First-principles data

LDA run on monoclinic NiPtSiGe (space group P2₁) finished: density of states within about 0.4 eV of the Fermi level = 0.313 states/eV per atom
LDA run on monoclinic zirconium molybdenum telluride (ZrMo₃Te₈) (space group Pm), P incorporated on the Te sublattice (site 3 of 8), 1 of 16 replaced finished: density of states within about 0.4 eV of the Fermi level = 0.544 states/eV per atom